Relaxed structures from a DFT study of the reaction N2H4* → 2 NH2* on Ru(10-15) precovered with 2.2 tmm per nm²

They can include metastable forms and reference structures, such as a clean host or a free molecule. Learned potentials proposed many of the starting structures, and made any amorphous part.

A slab (C12H18Ru80), relaxed in rev-vdW-DF2 with the first 40 atoms held:
110
Lattice="12.5651 0 0 -1.1695 10.7792 0 0 0 22.5" pbc="T T F"
Ru 6.883 0.747 6
Ru 6.591 3.442 6
Ru 6.299 6.136 6
Ru 6.006 8.831 6
Ru 0.308 0.034 6.134
Ru 0.016 2.728 6.134
Ru -0.276 5.423 6.134
Ru -0.569 8.118 6.134
Ru 4.544 1.856 6.804
Ru 4.252 4.551 6.804
Ru 3.96 7.246 6.804
Ru 3.667 9.941 6.804
Ru 10.535 1.143 6.937
Ru 10.242 3.838 6.937
Ru 9.95 6.533 6.937
Ru 9.657 9.227 6.937
Ru 2.498 0.271 7.607
Ru 2.205 2.966 7.607
Ru 1.913 5.661 7.607
Ru 1.621 8.355 7.607
Ru 8.196 2.252 7.741
Ru 7.903 4.947 7.741
Ru 7.611 7.642 7.741
Ru 7.318 10.337 7.741
Ru 0.159 1.381 8.411
Ru -0.134 4.075 8.411
Ru -0.426 6.77 8.411
Ru -0.718 9.465 8.411
Ru 6.149 0.667 8.544
Ru 5.857 3.362 8.544
Ru 5.564 6.057 8.544
Ru 5.272 8.752 8.544
Ru 10.385 2.49 9.214
Ru 10.092 5.185 9.214
Ru 9.8 7.88 9.214
Ru 9.508 10.574 9.214
Ru 3.81 1.777 9.348
Ru 3.518 4.471 9.348
Ru 3.225 7.166 9.348
Ru 2.933 9.861 9.348
Ru 8.346 0.907 10.015
Ru 8.052 3.602 10.016
Ru 7.766 6.295 10.015
Ru 7.474 8.985 10.029
Ru 1.763 0.192 10.114
Ru 1.476 2.887 10.122
Ru 1.184 5.58 10.115
Ru 0.899 8.28 10.13
Ru 5.994 2.013 10.771
Ru 5.702 4.706 10.775
Ru 5.421 7.407 10.756
Ru 5.121 10.095 10.771
Ru 11.982 1.292 10.942
Ru 11.674 3.995 10.935
Ru 11.386 6.692 10.929
Ru 11.092 9.385 10.949
Ru 3.627 3.12 11.625
Ru 3.341 5.809 11.633
Ru 3.05 8.514 11.641
Ru 3.918 0.42 11.653
Ru 9.652 2.411 11.701
Ru 9.342 5.106 11.73
Ru 9.042 7.784 11.744
Ru 8.74 10.497 11.721
Ru 1.603 1.569 12.318
Ru 1.266 4.216 12.333
Ru 0.987 6.929 12.327
Ru 0.716 9.599 12.329
Ru 7.53 0.8 12.453
Ru 7.294 3.495 12.502
Ru 6.958 6.236 12.454
Ru 6.678 8.894 12.491
Ru 11.938 2.667 13.128
Ru 11.586 5.375 13.087
Ru 11.309 8.004 13.082
Ru 4.998 4.657 13.239
Ru 4.633 7.283 13.244
Ru 11.017 10.743 13.162
Ru 5.252 1.933 13.254
Ru 4.428 10.007 13.312
C 7.93 3.408 14.582
H 9.764 0.308 14.732
H 8.452 2.466 14.788
H 8.548 4.29 14.787
H 6.862 9.061 14.862
C 5.977 9.725 14.925
C 9.611 10.709 14.869
C 6.554 3.465 15.025
C 0.564 0.26 15.152
H 1.447 0.899 15.25
C 11.825 0.861 15.191
C 11.614 2.311 15.199
C 5.901 4.74 15.172
C 5.824 2.246 15.285
H 6.589 5.584 15.292
C 4.701 7.616 15.332
C 4.738 9.076 15.302
H 9.672 9.691 15.267
C 3.553 9.882 15.335
H 6.229 10.709 15.323
H 2.598 9.361 15.442
H 10.597 2.619 15.473
H -0.487 10.031 15.56
H 6.428 1.425 15.679
H -0.186 2.88 15.745
H 3.764 7.194 15.726
H 4.753 0.102 15.764
H 4.881 2.381 15.836
H 5.582 7.168 15.801
H 5.043 4.772 15.859
